DFT results

With DFT (r2SCAN), we obtain for an O atom (bonded to 1 In, 1 Ga and 1 Zn; 3.04 Å from the defect) at an O vacancy holding two H (charge +2; as one H on metal and a hydroxyl; the missing O was bonded to 2 In and 1 Zn; nearest metals In at 2.1 Å, In at 2.1 Å, Zn at 2.6 Å, Zn at 3.6 Å and Zn at 3.6 Å) in amorphous InGaZnO4 with a low mass density of 5.53 g cm⁻³ (remark: such values missed their lab check; a learned potential made the glass) a nuclear quadrupole coupling constant C_Q of ¹⁷O of 5.70 MHz and a ηQ of 0.48.